Calculated properties

Q: What does r²SCAN on HSE06 geometries give for a Pb atom occupying a Ga lattice site in gallium nitride (charge 0, spin 1/2, about C3v symmetry, nucleus: Ga with 4 N at 1.93 to 1.95 Å, 6.78 Å from the atom with the most spin, mean of 6 alike) (remark: the isotropic part lacks core polarization; in a test radical the isotropic part was over 25% off the all-electron value)?
A: The Fermi contact term for ⁶⁹Ga is 9.99 MHz and the dipolar hyperfine coupling T(⁶⁹Ga) (A∥ = A$_{iso}$ + 2T) is 0.42 MHz.